crystal  space group  system  functional  remark  electronic DOS in a window of about ±0.4 eV centered on the Fermi energy [states/eV per atom]
CaAgGe₂  Pnma, #62  Y_Ca, 1/8 substitution  rev-vdW-DF2  -  0.273
bcc gold  -  Zn_Au, 1/54 substitution  r2SCAN  doubtful  0.297
BaBi4O6Br2  I4/mmm  N substituting for O (next to 2 Bi), 1 in 12  HSE12s  -  0.095
TaMoCN  P3m1, #156  C_N× (next to 6 Ta), simulation box of 32 atoms  PBEsol  -  0.348